Calculated properties

r2SCAN on HSE06 geometries gives Au on Si's site next to Bi on Si's site in diamond cubic Si in Fd-3m (charge -1, spin 1/2, about C1 symmetry, nucleus: Bi with 3 Si at 2.62 Å and 1 Au at 2.78 Å, part of the defect, 3.81 Å from the atom with the most spin) (remark: the isotropic part lacks core polarization) an isotropic hyperfine constant a_iso of bismuth-209 of -82.8 MHz and a b for ²⁰⁹Bi (A∥ = a + 2b) of -2.26 MHz.